Within rVV10, SiP (C2/m) is found to have an average Si-site bond length (4 nearest neighbors) of 2.315 angstrom.
Within PBE, Au$_{2}$SiS$_{3}$ (Cc) is found to have an average Si-site bond length (4 nearest neighbors) of 2.167 angstrom.